Calculated properties

[PET-OMAD-S (machine-learned potential)] Ta3As5 (No. 47): energy of formation = -0.12 eV per atom